Q: What does vdW-DF-C09 give for Cd₂AgIn [F4̄3m] (remark: doubtful: the cell is unstable against strain in DFT)?
A: The elastic constant C11 is 58.82 GPa, the elastic constant C12 is 87.59 GPa and the elastic constant C44 is 7.72 GPa.

Q: What does GFN1-xTB (tight binding) give for NaMo₆Se₈ [R3̄] (at 2 GPa)?
A: The theoretical band gap is 0.00 eV.

Task: estimate the DFT (LDA) result for In₂PAs [Cm] (+1.6% biaxial strain in the (001) plane).
Answer: volume 26.8 Å³/atom

Q: What does PW91 give for WMoCuAl5 [P4/mmm] (+1.6% biaxial strain in the (001) plane)?
A: The energy relative to the unstrained cell is 8.052 meV/atom and the mean in-plane stress, positive in tension is 5.285 GPa.

Task: estimate the PET-OMat-S+D3(BJ) (machine-learned potential) result for Y₂Sc₂InN₅ [R3m] (+0.5% biaxial strain in the (0001) plane).
Answer: energy relative to the unstrained cell 0.800 meV/atom and mean in-plane stress, positive in tension 1.986 GPa

Task: estimate the DFT-PBEsol result for RbKMg₂F₆ [P4/mmm] (-2.4% biaxial strain in the (001) plane).
Answer: volume 12.6 Å³/atom

Task: estimate the DFT-PBE result for GeSi₃ [P3m1] (-1.2% biaxial strain in the (0001) plane).
Answer: strain normal to the (0001) plane 0.359 %

Q: What does HSEsol give for InGaNAs [P3m1]?
A: The theoretical band gap is 0.00 eV.

Q: What does PET-OMAD-S (machine-learned potential) give for Pb2ZrHfO6 [R3m] (-0.8% uniaxial strain along [0001])?
A: The energy relative to the unstrained cell is 0.373 meV/atom and the uniaxial stress, positive in tension is -0.942 GPa.

Task: estimate the DFT-PBEsol result for TiO2 [P6222].
Answer: mean electron effective mass 1.16 m_e
Measurements on TiO2 (anatase, I41/amd) find an electron mass of 1 m_e (single crystal).

Task: estimate the MACE-MPA-0+D3(BJ) (machine-learned potential) result for scandium orthoaluminate (ScAlO₃) [R32] (+0.75% biaxial strain in the (11-20) plane).
Answer: energy relative to the unstrained cell 1.223 meV/atom and mean in-plane stress, positive in tension 2.556 GPa

Q: What does DFT-PBEsol give for SnGe [P-6m2] (+3% biaxial strain in the (11-20) plane)?
A: The strain normal to the (11-20) plane is -1.592 %.